## hydrogen impurity at the CSL Σ3 (112)[1-10] symmetric tilt boundary in face-centred cubic copper, site of lowest segregation energy, one solute atom per 0.63 nm²
r²SCAN results
shortest H-Cu distance from the solute: 1.73 Å
Bader charge of the H solute: -0.27 e
Voronoi volume of the H solute: 6.9 Å³